Calculated properties

* stannite HgCu$_2$SiTe$_4$: DFT-r2SCAN net magnetization 0.0 μB per atom
* Y$_8$Ge$_5$Sb (I$\bar{4}$, no. 82): r2SCAN+rVV10 (remark: the magnetic order is undecided) net magnetization 0.1 μB per atom
* Hf2V2C3As (P63/mmc): DFT-PBEsol net magnetization 0.0 μB per atom
* AuGa$_{2}$Te$_{5}$ (I4/m): DFT-r2SCAN net magnetization 0.0 μB per atom
* CoAc$_2$Si (P6$_3$/mmc, no. 194): r2SCAN+rVV10 (remark: the magnetic order is undecided) net magnetization 0.0 μB per atom
* Ac$_6$Ba$_2$N$_7$ (R$\bar{3}$m, no. 166): DFT-r2SCAN net magnetization 0.0 μB per atom
* Ga$_{11}$In$_{12}$Si$_2$P$_{23}$ (P3m1, no. 156): r2SCANh net magnetization 0.0 μB per atom
* Hf$_4$In$_2$C$_3$Bi$_2$ (P$\bar{3}$m1, no. 164): r2SCAN+rVV10 net magnetization 0.0 μB per atom
* PdSrC$_4$ (P6/mmm, no. 191): DFT-r2SCAN net magnetization 0.0 μB per atom
* Sc$_{13}$Ge$_{16}$ (Cmmm, no. 65): DFT-r2SCAN net magnetization 0.0 μB per atom
* Hf$_{26}$N$_{35}$ (C2/m, no. 12): DFT-r2SCAN net magnetization 0.0 μB per atom
* W$_4$AsN$_{71}$ (P1, no. 1): HSE06+D3 net magnetization 0.0 μB per atom